- As1 Bi6 Sb2 Sn3 (space group #12): DFT-LDA (remark: doubtful: it includes the strain energy of another functional's geometry) formation energy referenced to the R-3m phases of SnBi2Sb and SnBi2As 3.976 meV atom⁻¹
- As2 Bi6 Sb1 Sn3 (space group #12): r2SCAN meta-GGA (remark: doubtful: the cell and its end members may not have kept one structure) formation energy referenced to the R-3m phases of SnBi2Sb and SnBi2As 4.763 meV atom⁻¹